Calculated properties

ordered Mg₀.₅Zn₀.₅O (Pmc2₁), Li on the Mg site (Li_Mg), ordered alloy; HSE06; dNN(Li–O) at q = +1 1.85 Å; Li displacement from the ideal lattice site, charge state +1 0.33 Å; dNN(Li–O) at q = 0 1.89 Å; Li displacement from the ideal lattice site, charge state 0 0.26 Å; dNN(Li–O) at q = -1 1.97 Å; Li displacement from the ideal lattice site, charge state -1 0.02 Å
tetragonal perovskite barium titanate, Li on the Ti site (Li_Ti); r2SCAN (remark: the perfect host is probably unstable at 0 K; this charge state isn't settled); dNN(Li–O) at q = 0 1.86 Å; Li displacement from the ideal lattice site, charge state 0 0.57 Å